Relaxed structures from a DFT study of randomly placed Pt atoms on Ir sites in Ir (Fm-3m); 25.0 per 100 lattice sites

They can include metastable forms, forms that only their symmetry keeps from distorting, and reference structures, such as a clean host or a free molecule. Many lattices were held, and may come from another functional. Learned potentials proposed many of the starting structures, and made any amorphous part.

A periodic cell (156 Ir and 52 Pt atoms), relaxed in PBEsol with the lattice free:
208
Lattice="3.8577 -9.6336 9.6343 3.8573 -7.7154 -11.5694 13.4963 5.7806 0.0026" pbc="T T T"
Ir 5.763 -7.734 -9.642
Pt 7.714 -5.8 -9.632
Ir 11.556 -5.736 -9.635
Ir 13.506 -3.853 -9.646
Ir 17.348 -3.855 -9.627
Ir 9.67 -3.843 -9.624
Ir 15.438 -1.948 -9.642
Ir 9.614 -9.665 -7.737
Ir 5.788 -9.64 -7.717
Ir 3.845 -7.718 -7.717
Ir 7.713 -7.739 -7.719
Pt 11.57 -7.718 -7.733
Ir 5.755 -5.785 -7.718
Ir 9.644 -5.779 -7.736
Ir 13.527 -5.755 -7.713
Ir 17.359 -5.765 -7.715
Ir 7.729 -3.869 -7.733
Ir 15.432 -3.865 -7.719
Ir 11.572 -3.847 -7.725
Ir 13.503 -1.944 -7.704
Ir 15.433 -0.013 -7.699
Ir 9.635 -11.598 -5.798
Ir 5.806 -11.545 -5.808
Pt 11.584 -9.651 -5.797
Ir 7.702 -9.649 -5.823
Ir 5.751 -7.738 -5.827
Ir 9.629 -7.723 -5.814
Ir 13.546 -7.725 -5.796
Pt 17.344 -7.705 -5.794
Ir 3.84 -5.798 -5.836
Pt 7.727 -5.769 -5.807
Pt 11.56 -5.786 -5.803
Ir 15.427 -5.772 -5.803
Ir 5.768 -3.853 -5.796
Ir 17.357 -3.873 -5.785
Ir 9.644 -3.837 -5.792
Ir 13.532 -3.829 -5.829
Pt 7.73 -1.923 -5.783
Ir 11.569 -1.925 -5.801
Ir 15.426 -1.927 -5.785
Ir 13.49 -0.007 -5.788
Ir 15.42 1.894 -5.777
Ir 9.631 -13.496 -3.885
Ir 7.698 -11.582 -3.884
Ir 11.605 -11.589 -3.874
Ir 15.426 -11.587 -3.861
Ir 5.776 -9.664 -3.91
Pt 9.651 -9.66 -3.869
Ir 17.356 -9.683 -3.877
Ir 13.495 -9.634 -3.856
Ir 3.845 -7.708 -3.921
Pt 7.719 -7.722 -3.891
Ir 11.558 -7.73 -3.867
Ir 15.422 -7.722 -3.88
Pt 19.287 -7.715 -3.862
Pt 5.754 -5.773 -3.89
Ir 9.648 -5.792 -3.858
Pt 13.519 -5.791 -3.866
Ir 17.339 -5.758 -3.872
Ir 15.42 -3.856 -3.89
Pt 3.831 -3.839 -3.864
Ir 7.743 -3.819 -3.868
Pt 11.573 -3.829 -3.864
Ir 5.774 -1.906 -3.86
Ir 9.63 -1.911 -3.87
Ir 13.517 -1.924 -3.892
Ir 7.712 0.019 -3.853
Ir 11.586 -0.005 -3.897
Ir 15.412 0 -3.874
Ir 13.513 1.914 -3.841
Ir 7.727 -1.942 -1.966
Pt 15.43 -1.908 -1.958
Ir 5.787 0.009 -1.953
Ir 9.624 -15.425 -1.946
Ir 7.706 -13.521 -1.933
Pt 11.597 -13.506 -1.949
Ir 15.422 -13.499 -1.935
Ir 5.787 -11.567 -1.929
Pt 9.665 -11.603 -1.94
Ir 13.49 -11.572 -1.93
Ir 17.366 -11.586 -1.946
Pt 15.413 -9.667 -1.939
Ir 19.317 -9.674 -1.929
Pt 7.683 -9.648 -1.945
Ir 11.619 -9.625 -1.942
Pt 5.756 -7.695 -1.939
Ir 9.673 -7.72 -1.929
Ir 13.517 -7.746 -1.936
Pt 17.349 -7.705 -1.941
Ir 3.844 -5.797 -1.927
Pt 7.745 -5.765 -1.924
Pt 11.549 -5.802 -1.944
Ir 15.422 -5.801 -1.942
Ir 1.906 -3.855 -1.945
Pt 17.365 -3.875 -1.949
Pt 5.794 -3.845 -1.924
Ir 9.595 -3.831 -1.927
Ir 13.544 -3.836 -1.942
Ir 3.82 -1.88 -1.936
Pt 11.578 -1.912 -1.939
Pt 9.635 0.014 -1.929
Ir 13.483 0.018 -1.93
Pt 11.573 1.934 -1.924
Ir 13.51 3.848 -1.91
Ir 7.716 -15.426 -0.005
Ir 9.627 -13.523 0.004
Pt 7.695 -11.584 0
Ir 11.614 -11.584 0.014
Ir 15.42 -11.606 0.009
Pt 17.364 -9.664 0.013
Ir 5.757 -9.648 0.024
Pt 9.662 -9.642 0.004
Ir 13.483 -9.64 0.004
Ir 3.894 -7.691 0.043
Pt 7.709 -7.705 0.032
Ir 11.55 -7.746 0.003
Ir 15.42 -7.718 0.018
Ir 19.288 -7.734 -0.007
Ir 5.762 -5.769 0.037
Ir 9.643 -5.788 0.019
Pt 13.493 -5.824 -0.026
Ir 17.36 -5.816 0.004
Ir 7.738 -3.857 0.041
Pt 15.429 -3.853 -0.003
Pt 3.837 -3.845 0.014
Pt 11.567 -3.845 -0.01
Ir 1.925 -1.91 0.004
Pt 5.784 -1.914 0.007
Ir 9.626 -1.941 0.013
Ir 13.487 -1.916 0.006
Ir 3.851 0.005 -0.007
Pt 7.709 0.014 0.004
Ir 11.585 0.006 0.016
Pt 15.423 0 0.005
Ir 5.801 1.918 -0.02
Ir 9.633 1.975 0.014
Ir 13.502 1.971 0
Ir 11.564 3.871 0.015
Ir 13.497 5.772 0.006
Ir 7.706 -13.542 1.93
Pt 5.777 -11.577 1.935
Pt 9.647 -11.58 1.933
Ir 13.52 -11.56 1.903
Ir 11.607 -9.611 1.922
Ir 15.411 -9.64 1.939
Ir 13.504 -7.754 1.937
Ir 17.358 -7.754 1.916
Ir 5.771 -7.709 1.921
Ir 3.861 -5.774 1.948
Ir 7.729 -5.756 1.928
Ir 5.795 -3.865 1.943
Ir 9.628 -3.829 1.939
Ir 17.357 -3.837 1.91
Ir 7.714 -1.961 1.944
Ir 11.54 -1.923 1.924
Ir 15.452 -1.936 1.93
Ir 5.772 -0.005 1.936
Pt 9.662 0.013 1.93
Pt 13.495 0.009 1.931
Ir 11.574 1.965 1.917
Ir 7.699 -9.622 1.961
Ir 9.655 -7.725 1.954
Pt 11.554 -5.813 1.953
Pt 15.426 -5.816 1.957
Ir 1.915 -3.809 1.951
Pt 13.488 -3.845 1.96
Ir 3.84 -1.902 1.955
Pt 3.85 -7.705 3.849
Ir 5.782 -5.733 3.844
Ir 3.858 -3.852 3.842
Ir 7.711 -3.872 3.834
Ir 7.714 -11.54 3.856
Ir 5.814 -9.65 3.852
Ir 9.646 -9.627 3.87
Ir 13.519 -9.616 3.851
Pt 7.713 -7.695 3.855
Ir 11.568 -7.726 3.873
Ir 15.42 -7.746 3.887
Ir 9.641 -5.779 3.868
Ir 13.492 -5.79 3.904
Pt 17.351 -5.798 3.875
Ir 11.538 -3.862 3.884
Ir 15.412 -3.859 3.871
Ir 9.676 -1.954 3.856
Pt 13.495 -1.929 3.879
Ir 11.545 0.02 3.858
Ir 15.455 0.03 3.855
Ir 5.798 -11.555 5.792
Ir 7.728 -9.654 5.807
Pt 5.792 -7.695 5.805
Ir 9.646 -7.712 5.801
Ir 13.476 -7.685 5.758
Ir 11.563 -5.777 5.787
Ir 15.398 -5.787 5.783
Ir 3.851 -5.749 5.788
Ir 7.735 -5.747 5.793
Ir 9.648 -3.868 5.778
Ir 13.495 -3.864 5.803
Pt 17.351 -3.87 5.812
Ir 11.527 -1.951 5.806
Ir 15.438 -1.949 5.803
Ir 3.857 -7.709 7.74
Ir 7.723 -7.722 7.708
Ir 11.553 -7.674 7.692
Ir 9.662 -5.779 7.69
Ir 13.493 -5.767 7.71
Ir 15.409 -3.854 7.73
Ir 5.787 -9.643 7.751

A periodic cell (156 Ir and 52 Pt atoms), relaxed in PBEsol with the lattice free:
208
Lattice="3.8542 -7.7128 -11.5715 -11.5679 3.8535 -7.7142 7.7143 11.5699 -3.8558" pbc="T T T"
Pt -1.952 3.863 -21.237
Ir 0.023 5.79 -21.224
Pt -7.707 -3.852 -19.269
Pt -5.793 -1.911 -19.265
Ir -3.843 0.044 -19.262
Pt -1.948 1.923 -19.269
Pt 0.017 3.848 -19.266
Ir -3.893 3.857 -19.258
Pt -1.947 5.792 -19.274
Ir 1.924 5.799 -19.316
Ir 0.004 7.737 -19.307
Ir -5.811 0.032 -17.357
Ir -3.89 1.914 -17.35
Ir 3.858 1.907 -17.359
Ir 0.028 9.636 -17.365
Ir -5.822 -3.875 -17.33
Ir -7.72 -1.922 -17.324
Pt -3.859 -1.904 -17.336
Ir -1.928 0.023 -17.326
Ir 1.975 0.017 -17.337
Ir 0.022 1.913 -17.326
Pt 1.953 3.84 -17.322
Ir -1.938 3.863 -17.337
Pt 5.779 3.857 -17.337
Ir -3.88 5.787 -17.341
Pt 0.014 5.811 -17.335
Pt 3.844 5.777 -17.342
Ir -1.925 7.733 -17.347
Ir 1.919 7.731 -17.33
Pt -3.865 -3.857 -15.437
Pt 0.017 -3.875 -15.426
Ir -5.815 -1.919 -15.409
Ir -1.943 -1.885 -15.431
Ir 1.973 -1.92 -15.442
Ir -7.706 -0.008 -15.406
Ir -3.881 -0.014 -15.423
Ir 0.007 0.002 -15.447
Ir 3.852 0.015 -15.433
Ir -5.818 1.905 -15.443
Pt -1.914 1.92 -15.429
Ir 1.924 1.903 -15.42
Ir 5.782 1.907 -15.409
Ir 3.867 3.842 -15.393
Pt -3.877 3.871 -15.439
Ir -0.015 3.859 -15.415
Ir 7.712 3.867 -15.404
Ir -1.94 5.791 -15.425
Ir 1.933 5.806 -15.388
Ir 5.796 5.787 -15.374
Ir -3.875 7.691 -15.423
Ir 0.004 7.699 -15.424
Ir 3.836 7.725 -15.402
Pt -1.932 9.643 -15.447
Ir 1.931 9.653 -15.437
Ir 0.008 -5.762 -13.466
Pt -1.933 -3.859 -13.473
Ir 1.951 -3.865 -13.472
Ir -3.865 -1.905 -13.489
Pt 0.007 -1.916 -13.494
Ir 3.833 -1.924 -13.486
Ir -5.794 -0.013 -13.501
Ir -1.92 -0.03 -13.481
Pt 1.951 0.018 -13.48
Ir 5.779 0.011 -13.493
Ir -7.679 1.922 -13.514
Pt -3.87 1.923 -13.491
Ir -0.007 1.914 -13.495
Ir 3.889 1.933 -13.492
Ir 7.679 1.931 -13.521
Pt 1.93 3.841 -13.5
Ir 5.765 3.842 -13.539
Ir -5.796 3.854 -13.495
Ir -1.892 3.89 -13.496
Ir 9.632 3.866 -13.517
Ir -3.864 5.771 -13.504
Ir -0.009 5.789 -13.519
Ir 3.855 5.803 -13.505
Ir 7.707 5.792 -13.513
Ir -5.781 7.729 -13.502
Ir -1.939 7.679 -13.52
Ir 1.952 7.697 -13.511
Ir 5.783 7.737 -13.521
Ir -3.857 9.636 -13.499
Pt 0.008 9.643 -13.508
Ir 3.85 9.632 -13.506
Ir -1.946 11.565 -13.5
Ir 1.922 -5.769 -11.556
Ir 0 -3.87 -11.554
Ir 3.837 -3.839 -11.563
Ir 1.947 -1.914 -11.551
Ir 5.79 -1.911 -11.564
Ir -7.687 0.016 -11.58
Ir -3.884 -0.03 -11.575
Ir 0.018 0.003 -11.556
Ir 3.886 0.01 -11.552
Pt -9.631 1.915 -11.6
Ir -5.792 1.924 -11.551
Pt -1.918 1.94 -11.568
Ir 5.778 1.918 -11.568
Ir -7.703 3.837 -11.578
Ir 3.859 3.827 -11.575
Ir -3.864 3.888 -11.572
Ir 0 3.877 -11.57
Pt 7.699 3.864 -11.576
Ir -1.921 5.749 -11.574
Ir -5.765 5.765 -11.571
Ir 1.924 5.761 -11.585
Pt 5.778 5.801 -11.582
Ir 9.65 5.787 -11.56
Pt -3.846 7.688 -11.581
Pt -0.007 7.699 -11.585
Ir 3.853 7.738 -11.594
Ir 7.714 7.726 -11.558
Ir -5.819 9.622 -11.582
Ir -1.954 9.646 -11.601
Ir 1.99 9.656 -11.593
Ir -3.811 11.572 -11.562
Pt 0.008 11.574 -11.575
Ir -1.91 13.484 -11.572
Ir -1.939 -1.92 -11.548
Ir 1.922 1.935 -11.53
Ir -5.744 -0.002 -9.668
Ir 1.926 -0.015 -9.653
Ir 5.756 -0.011 -9.66
Ir -7.716 1.926 -9.689
Ir -3.862 1.938 -9.653
Ir 3.864 1.932 -9.653
Ir -5.75 3.844 -9.683
Ir -9.627 3.862 -9.657
Ir 1.907 3.855 -9.658
Ir -3.84 5.75 -9.655
Pt -7.716 5.786 -9.674
Ir -5.824 7.711 -9.679
Ir 5.814 7.729 -9.664
Pt -3.834 9.63 -9.673
Ir 3.846 9.642 -9.69
Pt 1.924 -3.845 -9.637
Ir 0 -1.931 -9.645
Ir 3.866 -1.914 -9.632
Pt -1.922 -0.006 -9.634
Ir 0.015 1.939 -9.646
Ir 5.782 3.829 -9.624
Ir -1.924 3.857 -9.635
Ir -0.013 5.759 -9.621
Pt 3.853 5.759 -9.649
Ir 7.71 5.786 -9.636
Ir -1.901 7.677 -9.64
Pt 1.921 7.703 -9.646
Pt -0.019 9.645 -9.636
Ir -1.936 11.59 -9.636
Ir 1.954 11.558 -9.619
Ir -0.018 13.479 -9.611
Pt 5.781 9.629 -7.75
Ir 0.001 11.565 -7.756
Ir -1.919 -1.94 -7.696
Ir 1.926 -1.914 -7.696
Ir -3.855 -0.008 -7.696
Ir -0.005 -0.009 -7.701
Ir 3.871 -0.027 -7.723
Pt -5.769 1.924 -7.726
Ir -1.925 1.936 -7.705
Pt 1.919 1.931 -7.73
Ir 5.779 1.943 -7.733
Pt -7.719 3.822 -7.707
Ir -3.832 3.843 -7.718
Ir -0.016 3.873 -7.718
Ir 3.883 3.87 -7.721
Ir 1.904 5.744 -7.682
Pt -5.777 5.781 -7.721
Ir -1.904 5.753 -7.723
Ir 5.81 5.766 -7.724
Pt -3.827 7.707 -7.729
Ir -0.019 7.698 -7.692
Pt 3.847 7.697 -7.705
Ir 7.707 7.674 -7.745
Ir -1.906 9.627 -7.69
Ir 1.925 9.634 -7.703
Pt 3.864 11.578 -7.728
Ir 1.93 -3.862 -5.813
Ir 0.008 -1.943 -5.826
Ir -1.924 0.017 -5.832
Ir 1.922 -0.013 -5.811
Ir -3.843 1.937 -5.805
Ir 0.005 1.947 -5.795
Pt 3.867 1.921 -5.792
Ir -5.77 3.823 -5.763
Ir -1.894 3.832 -5.797
Ir 1.924 3.875 -5.783
Ir 3.85 5.75 -5.784
Pt -3.834 5.781 -5.771
Ir -0.003 5.784 -5.797
Ir 1.915 7.742 -5.785
Pt 5.777 7.698 -5.759
Pt 7.724 9.62 -5.77
Pt 5.767 11.578 -5.757
Ir 3.827 9.63 -5.746
Pt 0 0.022 -3.874
Ir -5.778 1.912 -3.893
Ir 1.919 1.925 -3.888
Ir -1.91 1.951 -3.872
Ir -0.042 3.838 -3.872
Ir 3.87 3.853 -3.883
Pt 1.917 5.795 -3.869
Ir 3.841 7.722 -3.855
Ir 5.749 9.633 -3.822
Ir -0.002 1.957 -1.943
Pt 1.908 3.875 -1.93
Ir 3.849 5.777 -1.935

A periodic cell (156 Ir and 52 Pt atoms), relaxed in PBEsol with the lattice free:
208
Lattice="0.0025 11.5656 -7.7091 -0.0004 -7.711 -11.5643 -15.4294 -0.0025 0.0011" pbc="T T T"
Ir -7.734 1.941 -17.366
Ir -3.828 1.958 -17.355
Ir -9.639 3.822 -17.356
Pt -5.79 3.829 -17.353
Pt -15.418 1.952 -17.343
Ir -11.584 1.954 -17.339
Ir -1.925 3.825 -17.328
Ir -13.488 3.854 -17.34
Ir -13.514 5.77 -15.452
Ir -11.579 0.009 -15.416
Pt -7.71 0.018 -15.416
Ir -3.844 -0.001 -15.412
Ir -0.004 -0.021 -15.396
Ir -13.497 1.932 -15.405
Ir -1.93 1.943 -15.387
Ir -9.649 1.954 -15.429
Ir -5.769 1.953 -15.416
Ir -7.746 3.816 -15.414
Ir -3.82 3.82 -15.411
Ir -11.558 3.876 -15.437
Ir -0.008 3.873 -15.413
Pt -9.619 5.771 -15.42
Pt -5.813 5.781 -15.394
Ir -1.892 5.774 -15.427
Ir -13.52 -3.874 -13.493
Ir -9.661 -3.916 -13.465
Pt -5.781 -3.868 -13.474
Pt -1.894 -3.833 -13.494
Ir -15.405 -1.911 -13.486
Pt -11.58 -1.944 -13.491
Pt -7.742 -1.935 -13.5
Ir -3.82 -1.913 -13.491
Ir -13.549 -0.011 -13.533
Ir -9.645 0.026 -13.503
Pt -5.738 0.03 -13.506
Ir -1.933 -0.001 -13.512
Pt -11.568 1.918 -13.505
Ir -7.748 1.943 -13.479
Ir -3.81 1.941 -13.476
Ir -0.026 1.909 -13.5
Pt -5.792 3.822 -13.476
Ir -1.914 3.84 -13.492
Pt -13.523 3.882 -13.507
Ir -9.615 3.862 -13.49
Ir -11.559 5.787 -13.487
Ir -7.719 5.801 -13.454
Pt -3.833 5.782 -13.47
Ir -0.038 5.792 -13.501
Pt -13.517 7.707 -13.48
Ir -9.652 7.692 -13.474
Ir -5.797 7.71 -13.446
Ir -13.503 -5.788 -11.563
Pt -9.664 -5.8 -11.551
Ir -5.816 -5.784 -11.551
Pt -1.896 -5.784 -11.554
Ir -15.393 -3.852 -11.556
Ir -11.604 -3.856 -11.556
Ir -7.747 -3.865 -11.567
Ir -13.511 -1.942 -11.56
Ir -9.642 -1.947 -11.553
Ir -1.93 -1.905 -11.56
Pt -11.57 -0.022 -11.558
Pt -7.727 0.018 -11.557
Ir -3.821 0.019 -11.552
Ir -0.008 -0.002 -11.578
Pt -13.551 1.922 -11.55
Ir -9.63 1.937 -11.58
Ir -1.912 1.93 -11.553
Pt -11.563 3.883 -11.563
Ir -7.713 3.856 -11.573
Ir -9.621 5.818 -11.575
Ir -11.578 7.685 -11.557
Ir -3.844 7.725 -11.552
Ir -0.016 7.695 -11.558
Ir -3.827 -3.824 -11.545
Pt -5.772 -1.909 -11.547
Ir -5.742 1.943 -11.543
Ir -3.837 3.844 -11.533
Ir -0.031 3.879 -11.547
Ir -13.508 5.783 -11.534
Ir -5.801 5.79 -11.542
Ir -1.921 5.771 -11.546
Ir -7.702 7.682 -11.54
Ir -11.631 -5.818 -9.651
Ir -7.707 -5.811 -9.652
Pt -5.803 -3.857 -9.663
Ir -3.803 -1.893 -9.65
Ir -0.015 5.777 -9.671
Ir -13.471 7.707 -9.668
Ir -15.419 -5.798 -9.626
Pt -3.829 -5.798 -9.643
Ir -13.503 -3.867 -9.638
Pt -9.636 -3.849 -9.642
Ir -1.909 -3.829 -9.641
Pt -15.426 -1.921 -9.63
Ir -11.589 -1.914 -9.636
Ir -7.748 -1.899 -9.621
Ir -13.521 -0.021 -9.597
Ir -9.649 -0.034 -9.614
Ir -5.747 0.018 -9.621
Ir -1.939 0.021 -9.641
Pt -11.582 1.918 -9.62
Pt -7.699 1.942 -9.633
Ir -3.848 1.933 -9.638
Ir -0.007 1.915 -9.619
Ir -13.536 3.871 -9.619
Pt -9.629 3.89 -9.632
Ir -5.759 3.872 -9.642
Ir -1.925 3.856 -9.635
Ir -11.57 5.811 -9.63
Ir -7.692 5.792 -9.63
Ir -3.863 5.78 -9.645
Ir -9.639 7.699 -9.611
Ir -5.786 7.712 -9.627
Ir -1.957 7.685 -9.647
Ir -11.609 9.63 -9.628
Ir -7.702 9.598 -9.629
Ir -3.834 9.606 -9.628
Pt 0.003 9.646 -9.647
Pt -11.588 -3.854 -7.717
Ir -7.723 -3.851 -7.699
Ir -0.015 -3.861 -7.712
Pt -3.824 -3.836 -7.695
Ir -13.506 -1.902 -7.701
Ir -9.64 -1.928 -7.701
Pt -5.773 -1.924 -7.726
Ir -1.924 -1.911 -7.7
Ir -11.597 -0.032 -7.701
Ir -7.72 0.013 -7.735
Ir -3.825 0.017 -7.71
Ir -0.002 0.012 -7.681
Ir -13.52 1.933 -7.704
Pt -9.65 1.927 -7.688
Ir -5.768 1.932 -7.717
Ir -1.915 1.925 -7.721
Ir -0.022 3.842 -7.709
Ir -11.592 3.867 -7.689
Ir -7.672 3.877 -7.694
Ir -3.847 3.854 -7.711
Pt -13.504 5.767 -7.711
Ir -9.662 5.778 -7.724
Ir -5.764 5.771 -7.739
Ir -1.933 5.75 -7.724
Ir -11.57 7.719 -7.738
Ir -7.713 7.722 -7.742
Ir -3.844 7.701 -7.735
Pt -0.011 7.698 -7.727
Ir -9.657 9.64 -7.72
Ir -5.788 9.614 -7.727
Ir -13.46 9.663 -7.729
Ir -1.954 9.658 -7.727
Ir -7.723 11.536 -7.702
Ir -3.836 11.519 -7.727
Ir -11.6 11.551 -7.7
Ir -1.89 -3.84 -5.76
Ir -3.815 -1.951 -5.763
Ir -11.592 -1.92 -5.781
Pt -7.714 -1.948 -5.769
Ir -0.018 -1.916 -5.776
Ir -13.493 -0.013 -5.775
Pt -9.652 -0.004 -5.766
Pt -5.786 0.009 -5.785
Ir -1.916 0.006 -5.798
Ir -15.424 1.918 -5.783
Ir -11.613 1.947 -5.768
Ir -7.706 1.947 -5.792
Ir -3.831 1.948 -5.814
Ir -13.509 3.845 -5.77
Ir -9.678 3.834 -5.808
Ir -5.763 3.846 -5.816
Ir -1.916 3.86 -5.798
Ir -0.017 5.741 -5.755
Ir -11.569 5.753 -5.774
Pt -7.7 5.773 -5.813
Ir -3.858 5.766 -5.805
Pt -13.485 7.71 -5.761
Pt -9.667 7.73 -5.809
Pt -5.755 7.734 -5.785
Pt -1.947 7.701 -5.769
Ir -13.487 -1.918 -3.85
Ir -1.925 -1.933 -3.861
Ir -11.617 0.012 -3.858
Pt -3.839 -0.003 -3.871
Ir -0.002 0.017 -3.868
Ir -13.502 1.929 -3.856
Ir -9.66 1.93 -3.857
Ir -5.82 1.92 -3.89
Ir -1.886 1.915 -3.886
Ir -15.418 3.843 -3.871
Ir -11.584 3.819 -3.861
Pt -7.714 3.838 -3.874
Pt -3.855 3.845 -3.88
Ir -13.513 5.755 -3.857
Pt -9.682 5.758 -3.86
Ir -5.731 5.781 -3.864
Ir -1.913 5.787 -3.858
Pt -9.666 -1.958 -3.838
Ir -5.788 -1.975 -3.846
Ir -7.697 0.02 -3.839
Ir -13.482 0.015 -1.936
Pt -9.649 -0.013 -1.937
Pt -5.816 -0.015 -1.918
Ir -1.907 -0.005 -1.926
Ir -15.399 1.91 -1.936
Ir -11.603 1.939 -1.94
Ir -7.722 1.923 -1.921
Pt -3.851 1.909 -1.912
Ir -15.418 0.007 -0.008
